DFT results

[DFT (PBEsol)] HfFe4Zn2Ge (hafnium iron zinc germanide) [P4/mmm] (remark: doubtful: it relaxed to a cell whose proportions differ from the given one's by over 8%): elastic modulus C13 = 159.7 GPa, elastic modulus C33 = 236.0 GPa, elastic modulus C44 = 118.6 GPa, max. atomic spin moment ms = 0.960 μB, Poisson's ratio νH in the Hill approximation = 0.306, vL (polycrystal) = 5.369 km s⁻¹
[DFT (r2SCAN)] Ge1 Pb5 S3 Se3 [P4/mmm]: elastic modulus C13 = 14.64 GPa, elastic modulus C33 = 126.2 GPa, elastic modulus C44 = 16.42 GPa, Poisson's ratio νH in the Hill approximation = 0.270, vL (polycrystal) = 3.567 km s⁻¹, isotropic aggregate VS = 2.003 km s⁻¹
[hybrid DFT (HSE06)] C1 Ti2 [P-3m1], on the lattice of CV2: elastic modulus C13 = 178.8 GPa, elastic modulus C33 = 521.8 GPa, elastic modulus C44 = 82.93 GPa, Poisson's ratio νH in the Hill approximation = 0.322, vL (polycrystal) = 9.148 km s⁻¹, isotropic aggregate VS = 4.690 km s⁻¹
[hybrid DFT (HSE06)] ZnSc2O (zinc scandium oxide) [R-3m], on the lattice of MgSc2O: elastic modulus C13 = 19.76 GPa, elastic modulus C33 = 83.86 GPa, elastic modulus C44 = 40.63 GPa, Poisson's ratio νH in the Hill approximation = 0.181, vL (polycrystal) = 5.330 km s⁻¹, isotropic aggregate VS = 3.325 km s⁻¹
[rev-vdW-DF2] InTe2 (indium telluride) [P-3m1]: elastic modulus C13 = 35.48 GPa, elastic modulus C33 = 62.83 GPa, elastic modulus C44 = 16.15 GPa, Poisson's ratio νH in the Hill approximation = 0.343, vL (polycrystal) = 3.182 km s⁻¹, isotropic aggregate VS = 1.555 km s⁻¹
[DFT (r2SCAN)] BaPbCl4 (barium lead chloride) [P4/mmm]: elastic modulus C13 = 23.47 GPa, elastic modulus C33 = 65.84 GPa, elastic modulus C44 = 7.73 GPa, Poisson's ratio νH in the Hill approximation = 0.352, vL (polycrystal) = 3.491 km s⁻¹, isotropic aggregate VS = 1.668 km s⁻¹
[DFT (PBEsol)] Ta-Os-Fe compound Ta4OsFe3 [P4/mmm]: elastic modulus C13 = 203.4 GPa, elastic modulus C33 = 357.1 GPa, elastic modulus C44 = 86.19 GPa, max. atomic spin moment ms = 1.420 μB, Poisson's ratio νH in the Hill approximation = 0.352, vL (polycrystal) = 4.837 km s⁻¹
[DFT (PBEsol)] Pd-Ni compound Pd2Ni [I4/mmm], spins ferromagnetic: elastic modulus C13 = 182.8 GPa, elastic modulus C33 = 253.6 GPa, elastic modulus C44 = 114.9 GPa, max. atomic spin moment ms = 0.882 μB, Poisson's ratio νH in the Hill approximation = 0.336, vL (polycrystal) = 5.224 km s⁻¹
[DFT (r2SCAN)] B3 N1 P2 [P3m1]: elastic modulus C13 = 59.03 GPa, elastic modulus C33 = 545.7 GPa, elastic modulus C44 = 165.2 GPa, Poisson's ratio νH in the Hill approximation = 0.193, Vickers hardness HV from an empirical formula = 23.26 GPa, vL (polycrystal) = 11.50 km s⁻¹
[DFT (r2SCAN)] Pt2RhCo4Ni [P4/mmm]: elastic modulus C13 = 163.8 GPa, elastic modulus C33 = 307.9 GPa, elastic modulus C44 = 124.7 GPa, max. atomic spin moment ms = 2.138 μB, orbital magnetic moment of the most magnetic element = 0.097 μB, Poisson's ratio νH in the Hill approximation = 0.301
[DFT (PBEsol)] B2 Hf1 O6 Pb1 [R-3]: elastic modulus C13 = 83.54 GPa, elastic modulus C33 = 109.6 GPa, elastic modulus C44 = 36.12 GPa, Poisson's ratio νH in the Hill approximation = 0.317, vL (polycrystal) = 5.112 km s⁻¹, isotropic aggregate VS = 2.648 km s⁻¹
[SOGGA11] NaICl2 [P63/mmc]: elastic modulus C13 = 8.71 GPa, elastic modulus C33 = 47.50 GPa, elastic modulus C44 = 1.95 GPa, Poisson's ratio νH in the Hill approximation = 0.355, vL (polycrystal) = 2.930 km s⁻¹, isotropic aggregate VS = 1.389 km s⁻¹
[DFT (r2SCAN)] Eu-Mg-Al compound EuMgAl3 [I-4m2]: elastic modulus C13 = 31.47 GPa, elastic modulus C33 = 119.3 GPa, elastic modulus C44 = 49.60 GPa, max. atomic spin moment ms = 6.501 μB, Poisson's ratio νH in the Hill approximation = 0.197, vL (polycrystal) = 5.395 km s⁻¹
[r2SCAN+rVV10] ZrSSe [P63mc]: elastic modulus C13 = 8.92 GPa, elastic modulus C33 = 35.20 GPa, elastic modulus C44 = 6.92 GPa, Poisson's ratio νH in the Hill approximation = 0.249
[DFT (LDA)] CdI2-type zirconium(IV) telluride: elastic modulus C13 = 15.87 GPa, elastic modulus C33 = 54.33 GPa, elastic modulus C44 = 20.28 GPa, Poisson's ratio νH in the Hill approximation = 0.215
[DFT (PBEsol)] Y2Mn3CoSi4 (yttrium manganese cobalt silicide) [P-4m2]: elastic modulus C13 = 114.3 GPa, elastic modulus C33 = 205.1 GPa, elastic modulus C44 = 102.2 GPa, max. atomic spin moment ms = 2.002 μB, Poisson's ratio νH in the Hill approximation = 0.283, vL (polycrystal) = 6.583 km s⁻¹